When Sn3Se2S2 [C2/m, no. 12] is calculated with r2SCAN+rVV10 shifted to the HSE06 gap, the refractive index at 47° from [001] at a wavelength of 589 nm is 3.33, the refractive index at 589 nm for light polarized at 21° to a is 3.44 and the nb(589 nm) is 3.48.

When Mn2Nb3VO12 [Pc] is calculated with r2SCAN+U shifted to the HSE06 gap, the nb(589 nm) is 2.49, the refractive index at 40° from [001] at a wavelength of 589 nm is 2.63 and the refractive index at 589 nm for light polarized at 40° to a is 2.72.

When Ag8TiSe6 [Pmn21] is calculated with r2SCAN shifted to the HSE06 gap, the refractive index at 589 nm for light polarized along a is 3.99, the nb(589 nm) is 4.09 and the c-axis refractive index at 589 nm is 4.24.

When Cu3RhO6 [R3, no. 146] is calculated with r2SCAN shifted to the HSE06 gap, the real part of the refractive index at 589 nm with the electric field perpendicular to c is 3.90 and the c-axis refractive index at 589 nm is 3.13.

We ran r2SCAN+rVV10 shifted to the HSE06 gap on C17H14ClN3O4 [C2/c, no. 15] and found that its c-axis refractive index at 589 nm is 1.56, its nb(589 nm) is 1.98 and its index of refraction for 589 nm light polarized perpendicular to the bc-plane is 2.15.

When C6H8Na2O11S2 [P-1, no. 2] is calculated with r2SCAN+rVV10 shifted to the HSE06 gap, the refractive index at 589 nm for light polarized at 17° to a is 1.56, the refractive index at 16° from [001] at a wavelength of 589 nm is 1.81 and the refractive index at 589 nm for light polarized at 14° to b is 1.85.

When CsLiCdP2O7 [Pmc21] is calculated with r2SCAN shifted to the HSE06 gap, the refractive index at 589 nm for light polarized along a is 1.61, the nb(589 nm) is 1.62 and the c-axis refractive index at 589 nm is 1.62.

We ran r2SCAN+rVV10 shifted to the HSE06 gap on Tl3Ba2NpS6 [C2/m] and found that its refractive index at 589 nm for light polarized at 31° to a is 2.77, its refractive index at 589 nm for light polarized at 15° to b is 2.92 and its refractive index at 48° from [001] at a wavelength of 589 nm is 3.17.

When CsAg2I3 [Pnma] is calculated with r2SCAN+rVV10 shifted to the HSE06 gap, the refractive index at 589 nm for light polarized along a is 2.13, the nb(589 nm) is 2.08 and the c-axis refractive index at 589 nm is 2.15.

When C7H4Ag2O6S [C2/c, no. 15] is calculated with r2SCAN+rVV10 shifted to the HSE06 gap, the nb(589 nm) is 1.84, the refractive index at 589 nm approximately along c* is 1.90 and the refractive index at 589 nm for light polarized at 6° to a is 2.06.

When Li6B4O9 [P21/c] is calculated with r2SCAN shifted to the HSE06 gap, the refractive index at 589 nm for light polarized at 6° to a is 1.50, the nb(589 nm) is 1.59 and the refractive index at 589 nm approximately along c* is 1.60.

When Tl2PbNpS4 [P2/m, no. 10] is calculated with r2SCAN+rVV10 shifted to the HSE06 gap, the refractive index at 33° from [001] at a wavelength of 589 nm is 3.07, the nb(589 nm) is 3.16 and the refractive index at 589 nm for light polarized at 15° to a is 3.21.